Calculated properties

According to transition-state theory on RPBE//r2SCAN+rVV10, the reaction H2O(g) + CH3* → OH* + CH4(g) (exchange with a surface group; the molecule's H atom bonds to the surface group's C atom, and the rest of the molecule stays on the surface) at a surface In atom on H-precovered InN(0001), reaction site excepted (0.75 ML H coverage, H on an adjacent In, 1.30 nm² surface cell) (remark: not checked against measurements) has a lg(r/s⁻¹) per free surface site, gas → TS, 1 Torr, 400 °C of -0.2, a lg(r/s⁻¹) per free surface site, gas → TS, 1 Torr, 550 °C of 0.3, a lg(r/s⁻¹) per free surface site, gas → TS, 1 Torr, 700 °C of 0.6, a log10 of the surface reaction rate constant in s⁻¹, starting from the adsorbed state, at 400 °C of 7.4, a log10 of the surface reaction rate constant in s⁻¹, starting from the adsorbed state, at 550 °C of 8.3 and a log10 of the surface reaction rate constant in s⁻¹, starting from the adsorbed state, at 700 °C of 8.9.
According to PBE0-D3(BJ) on r2SCAN+rVV10 geometries, one Ne atom in Sc$_{2}$O$_{3}$ with an amorphous structure (deepest energy well in a single cell, centered 2.47 Å from the closest atom of the undisturbed matrix, with a closest contact of 2.54 Å between Ne and O) (remark: not checked against measurements; a learned potential made the glass) has an insertion energy (from the gas phase, negative when bound) of 0.52 eV.